formula, space group, system, method, remark, substitution energy [eV]
Ga3AsP2, "P21, monoclinic", "Si_Ga center (site 2 of 3), site fraction 1/12", PBE, doubtful: it includes the strain energy of another functional's geometry, 1.2
BaSrGa3Al, "P3m1, trigonal", "La_Sr center, site fraction 1/4", PBEsol, -, -0.4
Hf3ZrO8, "P1, triclinic", "P_O center (site 8 of 8), site fraction 1/16", r2SCAN, doubtful: it includes the strain energy of another functional's geometry, 8.4
Ti5CN4, "I4/m, tetragonal", "W_Ti center (next to 2 C and 4 N), site fraction 1/15", PBE, -, 2.9